Computed values

## unsupported 6-cation-layer ZrO2 (101) slab cleaved from the tetragonal P42/nmc phase, indexed on a 3.6 × 3.6 × 5.2 Å cell, bare, doped with 1 Ti for Zr per 45 Å² cell, dopants in the second cation layer
r2SCAN+rVV10 results
remark: not checked against measurements
ECN_av(Ti): 4.5
average bond length around titanium: 1.913 Å
average Bader charge of Ti: 2.32 e
average change in the vectors between bonded atoms far from any dopant: 0.01 Å

## a free-standing (101) film of 6 cation layers cut from tetragonal (P42/nmc) Hf0.5Zr0.5O2, indexed on a 3.6 × 3.6 × 5.2 Å cell, Hf and Zr in alternate planes, bare, doped with 1 Ti for Hf per 45 Å² cell, dopants in the outermost cation layer
r2SCAN+rVV10 results
remark: not checked against measurements; the doped film is only metastable
ECN_av(Ti): 4.8
average bond length around titanium: 1.917 Å
average Bader charge of Ti: 2.30 e
average change in the vectors between bonded atoms far from any dopant: 0.02 Å